DFT results

Calculations on an O atom (bonded to 1 Ga and 2 Zn; 3.11 Å from the defect) at interstitial H (charge -1; as a hydroxyl; nearest metals Ga at 2.3 Å, Ga at 2.4 Å, Ga at 2.6 Å, Ga at 2.7 Å and Zn at 3.1 Å) in amorphous gallium zinc oxide with an atomic Ga:Zn ratio of 5:1 with r2SCAN (remark: such values missed their lab check; a learned potential made the glass; metals trap two of the electrons) yield a NQCC C_Q for ¹⁷O of 5.02 MHz and an EFG asymmetry parameter η of 0.61.
Calculations on an O atom (bonded to 1 Ga and 2 Zn; 2.79 Å from the defect) at an O vacancy (charge +2; the missing O was bonded to 1 Ga and 3 Zn; nearest metals Zn at 2.1 Å, Ga at 2.3 Å, Zn at 2.5 Å, Zn at 2.7 Å and Zn at 2.9 Å) in amorphous gallium zinc oxide with an atomic Ga:Zn ratio of 1:2 with LAK on r2SCAN geometries (remark: such values missed their lab check; a learned potential made the glass; includes a lasting rearrangement of the glass) yield a NQCC C_Q for ¹⁷O of 4.58 MHz.
Calculations on an O atom (bonded to 3 Ga; 3.78 Å from the defect) at interstitial H (charge +1; as a hydroxyl; nearest metals Ga at 2.3 Å, Zn at 2.4 Å, Zn at 2.4 Å, Ga at 2.7 Å and Ga at 3.0 Å) in amorphous In-Ga-Zn oxide (In:Ga:Zn = 1:4:1) with r2SCAN (remark: such values missed their lab check; a learned potential made the glass) yield a NQCC C_Q for ¹⁷O of 6.15 MHz and an EFG asymmetry parameter η of 0.44.
Calculations on an O atom (bonded to 4 Zn; 3.16 Å from the defect) at an O vacancy (charge +2; the missing O was bonded to 2 In and 2 Zn; nearest metals Zn at 2.3 Å, Zn at 2.4 Å, In at 2.4 Å, In at 2.7 Å and Zn at 2.9 Å) in amorphous indium zinc oxide with an atomic In:Zn ratio of 1:5 with LAK on r2SCAN geometries (remark: such values missed their lab check; a learned potential made the glass) yield a NQCC C_Q for ¹⁷O of 2.90 MHz.